Simulation summary

crystal	symmetry	system	functional	result
VTi3Si8	C2, No. 5	Al_Si (site 5 of 6), 1/24 substitution	DFT (r2SCAN)	ΔE_sub -0.07 eV
indium mononitride	I4/mmm, No. 139	neutral Vac_N, -2.4% biaxial (001) strain, 32-atom supercell, In-rich conditions	DFT-PBEsol	formation enthalpy 1.81 eV